First-principles data

NbWMo2S8 (P-6m2), Sc substituting for Mo, 1 in 8 / PBE+D3(BJ) (remark: doubtful) / density of states within about 0.4 eV of the Fermi energy 0.324 states/eV per atom